First-principles data

1. monoclinic Cr2Y2O7 (space group No. 12): r²SCAN+U electron effective mass along b 2.3 m0, conduction-band effective mass at 15° from the c axis 6.8 m0, mn* at 15° to the bc-plane normal 11 m0
2. orthorhombic NiFr2Po2 (space group No. 71): r²SCAN+rVV10 a-axis electron effective mass 0.45 m0, electron effective mass along b 0.61 m0, effective electron mass in the c direction 2.1 m0
3. Y4Te3Se4 (space group C2/m): r²SCAN+rVV10 effective electron mass m*e (∥ [10−1]) 0.24 m0, electron effective mass along b 2.7 m0, effective electron mass m*e (∥ [101]) 4.1 m0
4. monoclinic Hg2CuTeO6 (space group No. 12): DFT-r2SCAN effective mass of electrons at an angle of 9° to the normal of the ab plane 0.22 m0, electron effective mass along b 0.23 m0, electron effective mass along a direction 9° from [100] 0.29 m0
5. orthorhombic Ag3Pr2CsTe5 (space group No. 63): r²SCAN+rVV10 a-axis electron effective mass 0.24 m0, electron effective mass along b 1.1 m0, effective electron mass in the c direction 1.2 m0
6. triclinic C2H8N4O4S2 (space group No. 2): r²SCAN+rVV10 electron effective mass along a direction 8° from [100] 1.1 m0, effective mass of electrons at an angle of 19° to the normal of the ab plane 2.3 m0, me* at 16° from the (010) plane normal 5.7 m0
7. tetragonal Cu2YGdO2Se2 (space group No. 99): DFT-r2SCAN conduction-band effective mass parallel to the ab plane 0.27 m0, effective electron mass in the c direction 0.44 m0
8. monoclinic FeUH6 (space group No. 12): DFT-r2SCAN effective electron mass m*e (∥ [10−1]) 2.0 m0, electron effective mass along b 9.8 m0, electron effective mass me* at 2° to [101] 11 m0
9. trigonal VZnCaF6 (space group No. 163): r²SCAN+U conduction-band effective mass parallel to the ab plane 0.57 m0, effective electron mass in the c direction 0.61 m0
10. Ca5VN5 (space group Pbcm): DFT-r2SCAN electron effective mass along b 0.58 m0, effective electron mass in the c direction 0.58 m0, a-axis electron effective mass 1.4 m0
11. monoclinic NpCe2Ca3N6 (space group No. 12): DFT-r2SCAN effective mass of electrons at an angle of 2° to the normal of the ab plane 4.6 m0, electron effective mass along a direction 2° from [100] 19 m0, electron effective mass along b 32 m0
12. tetragonal AlCs4SbCl12 (space group No. 123): r²SCAN+rVV10 conduction-band effective mass parallel to the ab plane 1.2 m0, effective electron mass in the c direction 2.8 m0
13. AmVSi2O7 (space group C2): r²SCAN+U mn* at 10° to the bc-plane normal 3.8 m0, conduction-band effective mass at 10° from the c axis 13 m0, electron effective mass along b 16 m0
14. rhombohedral PtZnF6 (space group No. 148): DFT-r2SCAN conduction-band effective mass parallel to the ab plane 3.6 m0, effective electron mass in the c direction 1.8 m0
15. rhombohedral Rb2CaSe2O6 (space group No. 166): DFT-r2SCAN conduction-band effective mass parallel to the ab plane 1.6 m0, effective electron mass in the c direction 10 m0
16. hexagonal Ni3Mg2O8 (space group No. 186): r²SCAN+U conduction-band effective mass parallel to the ab plane 1.6 m0, effective electron mass in the c direction 2.2 m0
17. monoclinic Fe2NiCl8 (space group No. 12): r²SCAN+U+rVV10 effective electron mass in the c direction 6.8 m0
18. triclinic CoLa2O5 (space group No. 1): r²SCAN+U mn* at 9° to the bc-plane normal 0.60 m0, electron effective mass at 9° from the b axis 3.8 m0, effective electron mass in the c direction 28 m0
19. tetragonal SnRb2Te5 (space group No. 140): r²SCAN+rVV10 conduction-band effective mass parallel to the ab plane 0.46 m0, effective electron mass in the c direction 0.42 m0
20. Cs3TlV2Cl9 (space group C2/m): r²SCAN+U+rVV10 electron effective mass me* at 17° to [101] 24 m0
21. monoclinic C10H6Cl6CuN2 (space group No. 15): r²SCAN+rVV10 electron effective mass along b 33 m0
22. monoclinic Sr2ZnB2O6 (space group No. 12): DFT-r2SCAN effective mass of electrons at an angle of 13° to the normal of the ab plane 0.39 m0, electron effective mass along b 0.48 m0, electron effective mass along a direction 13° from [100] 0.68 m0
23. ScPO4 (space group Cmcm): DFT-r2SCAN effective electron mass in the c direction 1.0 m0, a-axis electron effective mass 1.5 m0, electron effective mass along b 2.5 m0
24. orthorhombic La4As2S9 (space group No. 60): r²SCAN+rVV10 electron effective mass along b 1.5 m0, effective electron mass in the c direction 2.8 m0, a-axis electron effective mass 12 m0